Computed values

[r²SCAN+rVV10] GaN(0001), with NH2 on three in four of the top Ga atoms and NH3 on the rest, etch step *Ga + *NH2 + HBr(g) → *Ga-Br + NH3(g) (HBr turning NH2 into NH3), 1.05 nm² cell (remark: not checked against measurements; a higher saddle may lie on the way; the polar slab has an unscreened field; the saddle covers only a later part of the step; the saddle covers only part of the step; the saddle may be that of another motion): reverse barrier (from the adsorbed products) = 0.87 eV
[r²SCAN+rVV10//rev-vdW-DF2] SiH₃CH₃(ads) → SiH₂CH₃(ads) + H(ads) on Si-terminated CoSi₂(111) at an EtCp precoverage of 3.4 nm⁻², 1.49 nm² of surface per periodic cell (remark: the same calculation in rev-vdW-DF2 missed its lab check on clean surfaces' barriers; the layer has a lower arrangement that the search missed; the barrier may be too high, as the path starts above the reactants' lowest state; the clean surface's cell may differ in width; it binds differently on the clean surface): energy of the transition state less that on the clean surface, both relative to the gas = 1.15 eV
[LAK on r²SCAN geometries] amorphous indium gallium zinc oxide with an atomic ratio of In:Ga:Zn = 3:2:1, In atom (bonded to 6 O; 3.28 Å from the defect) at an O vacancy holding two H (charge +2; as one H on metal and a hydroxyl; the missing O was bonded to 2 In and 2 Ga; nearest metals Ga at 1.7 Å, In at 2.3 Å, In at 2.4 Å, Ga at 2.6 Å and In at 3.5 Å) (remark: such values missed their lab check, which had only other elements; a learned potential made the glass): quadrupole coupling C_Q of ¹¹⁵In = 215 MHz
[DFT (r2SCAN)] Mo2C in Pbcn, interstitial N, another low site, N next to 6 Mo and 2 C, 2.07 Å from the nearest ideal Mo site (remark: rough, from a coarse k-mesh): relaxation volume = 4.7 Å³
[HSE06 on r²SCAN geometries] amorphous indium gallium zinc oxide with an atomic ratio of In:Ga:Zn = 3:1:2, O atom (of those within 4 Å) whose 1s level changes most at an O vacancy (charge 0) (remark: such values missed their lab check; a learned potential made the glass; some sites may ionize in a larger cell; some sites include a lasting rearrangement of the glass): size of the quadrupole coupling C_Q of ¹⁷O (mean over 24 sites) = 3.31 MHz, size of the quadrupole coupling C_Q of ¹⁷O (lowest of 24 sites) = 0.41 MHz, size of the quadrupole coupling C_Q of ¹⁷O (highest of 24 sites) = 6.25 MHz, scatter (1σ) of the size of the quadrupole coupling C_Q of ¹⁷O (over 24 sites) = 1.31 MHz, size of the quadrupole coupling C_Q of ¹⁷O (mean over the 5 sites where it's bonded to 3 In and 1 Zn) = 2.03 MHz, size of the quadrupole coupling C_Q of ¹⁷O (mean over the 5 sites where it's bonded to 1 In, 1 Ga and 2 Zn) = 3.45 MHz
[r²SCAN+rVV10] hydroxylated (101) face of α-cristobalite SiO₂ with 4.9 OH nm⁻² present as single silanols, band of the bend of OH bonded to Si (the 3rd highest in wavenumber of 6 such; one mode per cell) at the reacting site before the step Si-O-H* + HfCl4 → Si-O-HfCl3* + HCl (earlier: SiCl4 binds at O-H and loses Cl as HCl, then H2O replaces the grafted group's Cl with OH, releasing HCl (three times)), cell covering 1.6 square nanometres (remark: such values missed their lab check in r2SCAN+rVV10): harmonic wavenumber = 1036 cm-1
[B3LYP-D4/C-PCM] Si(CF₃)(OH)₂-OSiH₃ in an aqueous medium, prior to attack on the bond marked by the dash: Si-O distance (bond to the leaving group) = 1.600 Å
[PBEsol ΔSCF on HSE06 geometries] SiO₂/Si₃N₄, N atom (bonded to 2 Si at 1.62 to 1.65 Å with an angle of 132°; 3.8 Å from the defect's centre; 2.6 Å into the amorphous Si3N4 from the interface) at a Si dangling bond (backed by two N and one O) with As in place of the Si (charge -2; at the interface) in a stack (remark: atoms' shifts narrowly missed their lab check; one small model of the interface): core-level N 1s binding-energy shift (relative to the same atom without the defect) = -2.84 eV, initial-state part of the N 1s shift (relative to the same atom without the defect) = -2.71 eV, final-state (screening) part of the N 1s shift (relative to the same atom without the defect) = -0.13 eV
[DFT (r2SCAN)] amorphous indium gallium zinc oxide with an atomic ratio of In:Ga:Zn = 2:1:2, O atom (bonded to 1 In, 1 Ga and 1 Zn; to 2 In, 1 Ga and 1 Zn without the defect; 2.43 Å from the defect) at an O vacancy (charge 0; the missing O was bonded to 2 In and 1 Zn; nearest metals In at 1.9 Å, Zn at 2.3 Å, Zn at 2.6 Å, In at 2.7 Å and Zn at 3.2 Å) (remark: not checked against measurements; a learned potential made the glass; it may ionize in a larger cell; with the core hole its sign may differ): initial-state O 1s binding-energy shift (relative to its element's mean in the defect-free film) = -0.15 eV, initial-state O 1s binding-energy shift (relative to the same atom without the defect) = -0.20 eV
[hybrid DFT (HSE06)] monoclinic HfO2 in P21/c, Ba on Hf's site next to Sn on Hf's site, charge -1, spin 1/2, about C1 symmetry, nucleus: Sn with 6 O at 1.99 to 2.15 Å, part of the defect, 2.91 Å from the atom with the most spin (remark: the isotropic part lacks core polarization): isotropic ¹¹⁹Sn hyperfine coupling a = 109 MHz, axial ¹¹⁹Sn hyperfine coupling b (A∥ = a + 2b) = 4.51 MHz
[DFT (r2SCAN)] amorphous In-Ga-Zn oxide (In:Ga:Zn = 1:2:1), O atom (bonded to 2 Ga and 1 Zn at 1.80 to 1.97 Å), defect-free, quenched sample 8 (remark: such values missed their lab check; a learned potential made the glass): quadrupole coupling C_Q of ¹⁷O = 5.55 MHz, field-gradient asymmetry η = 0.40
[r²SCAN+rVV10] NaCl-type AlN with 4.17% Zn and 4.17% Ge substitution on the cation sublattice, zero pressure, one Al₄₄Zn₂Ge₂N₄₈ SQS (remark: not checked against measurements): lattice constant a = 4.053 Å
[r²SCAN+rVV10] a free-standing (-111) film of 3 cation layers cut from monoclinic (P21/c) ZrO2, with 4 H2O taken up on each face per 44 Å² cell (remark: not checked against measurements; some molecules are loosely bound and turn easily; sensitive to the arrangement of H; the k-mesh can miss a band edge): ionisation energy (face with the higher vacuum level) = 5.66 eV, electron affinity (face with the higher vacuum level) = 1.29 eV
[DFT (r2SCAN)] •N≡Al2Ga dangling bond with an added H, near the interface of Si₃N₄ on polar-face Al₀.₂₅Ga₀.₇₅N, Si₃N₄/Al₀.₂₅Ga₀.₇₅N interface 2, nitrogen-polar (000-1) orientation of the Al₀.₂₅Ga₀.₇₅N, 1.0 Å into the Al₀.₂₅Ga₀.₇₅N (remark: one site in one model; a lower structure may be missing; not checked against measurements): passivation reaction energy (negative if exothermic) exchanging atoms with H2 molecules (Fermi level at mid-gap of Al0.25Ga0.75N) = -1.92 eV
[HISS] beta-Ga2O3 in C2/m, Sb on Ga's site, on the Ga site with 6 O neighbours at a mean 2.00 Å, net spin 0 μB at charge +2 and 1 μB at charge +1 (remark: one charge is never the lowest (negative U); this method missed its lab check): transition level above valence band (+2/+1) = 4.66 eV, transition level below conduction band (+2/+1) = 0.73 eV
[hybrid DFT (HSE06)] substrate-free 1L 2H-WS₂ with one Nb adatom (remark: the same atoms are lower as another defect; such sites, shapes and spins missed their lab check): height of the Nb atom above the sheet's outer atomic plane (charge +1) = 1.59 Å, Bader charge of the Nb atom (charge +1) = 1.06 e, net spin moment (charge 0) = 5 μB, distance from the Nb atom to its nearest neighbour, S (charge 0) = 2.40 Å, height of the Nb atom above the sheet's outer atomic plane (charge 0) = 1.47 Å, Bader charge of the Nb atom (charge 0) = 0.95 e
[DFT (r2SCAN)] amorphous In-Ga-Zn oxide (In:Ga:Zn = 3:1:1), In atom (with a share of the trapped electrons; neighbours O at 2.23, 2.29, 2.30 and 2.39 Å; nearest metal In at 3.07 Å; 1.78 Å from the defect) at an O vacancy with one H 2.2 Å away (charge -1; as H on metal; the missing O was bonded to 4 In; the metals nearest to the vacant site are In at 1.8 Å, In at 2.0 Å, In at 2.4 Å, In at 2.6 Å and In at 3.7 Å) (remark: not checked against measurements; a learned potential made the glass; it may ionize in a larger cell; metals trap two of the electrons, and in HSE06 such forms are almost never as stable as charge +1; without the cell's charged background, about 0.2 eV higher per unit of positive charge; with the core hole its sign may differ): initial-state In 1s binding-energy shift (relative to its element's mean in the defect-free film) = 0.50 eV, initial-state In 1s binding-energy shift (relative to the same atom without the defect) = 0.05 eV
[RPBE on r²SCAN+rVV10 geometries] a shorted capacitor of wurtzite Al0.67Sc0.33N (0001) between Ti-ended TiN(111) electrodes, 8 cation planes thick, ordered alloy with zigzag chains of the rarer cation, rock-salt TiN strained to fit the film, abrupt single-domain model, with Nb in place of the metal of the electrode's first plane at its top interface, polarized toward the top interface (remark: not checked against measurements; the electrode is strained by up to 5.6%): out-of-plane electric field in the film (negative if it opposes the polarization) = 5.2 MV/cm
[PBEsol on HSE06 geometries] rutile TiO₂ in P4₂/mnm, silver dopant on a titanium site, charge 0, spin 1/2, about D2h symmetry, nucleus: Ti with 6 O at 1.90 to 2.01 Å, 3.6 Å from the atom with the most spin, mean of 4 alike (remark: this charge is never the stable one): net spin on the atom (in its Voronoi cell) = 0.020 electrons
[HSE06 at r²SCAN's lattice] InGaZnO₄ (indium gallium zinc oxide) in P2/m, gallium vacancy neighboring an aluminum dopant on a gallium site, row-ordered Ga/Zn, charge state -3, C1 symmetry: mean distance from Al to 2 O neighbours (for the defect's Al) = 1.773 Å
[r²SCAN with HSE06 band edges] MgZn7Se8 in F-43m, Ir on Mg's site, an ordered alloy: highest stable charge = 2 e, lowest stable charge = -1 e
[ωB97M-V/C-PCM//B3LYP-D4] Si-O bond-breaking step in wet etching of low-k SiCOH (modeled by the Si(CH₃)(OH)₂-OSiH₃ cluster) by aqueous OH⁻, associative pathway, 6 additional explicit waters, etchant concentration 1 mol/L (remark: this method missed its lab check; the change with temperature is unreliable): log10 of the Eyring rate per bond in s⁻¹ (80 °C, 1 mol/L of etchant) = 4.2
[PBEsol ΔSCF on r²SCAN+rVV10 geometries] Ge(100)-(2×1):H,OH with one of each on every dimer and all OH along the same edge of the row, I atom (bonded to Ge of the surface) of reacted SiH2I2 (split into H3IO2Si (with H2O2 from the slab, with no bond to the surface), H (on Ge) and I (on Ge)), adsorbed at a surface density of 0.78 × 10¹⁴ per cm² (remark: not checked against measurements; other products may be lower): core-level I 3d5/2 binding-energy shift (relative to I bonded to Si in gaseous SiH2I2) = -2.33 eV
[ωB97M-V/SMD//B3LYP-D4] reaction of Ga(OH)₂(H₂O)–NHGa(OH)₂(H₂O) (model compound for GaN) with HF and the H₃O⁺ ion that cleaves the Ga–N linkage in water, 3 additional explicit water molecules, 1 M preassociated etchant, incoming ligand binds to the metal first (remark: this method missed its lab check; no saddle was found, so a constrained structure stands in for it; includes the metal's uptake of water; the metal may hold too few waters; forms with a further bridge, which can be much lower, were left out): electronic energy of the second transition state relative to the separated reactants (Ga-N breaks) = -76.9 kJ/mol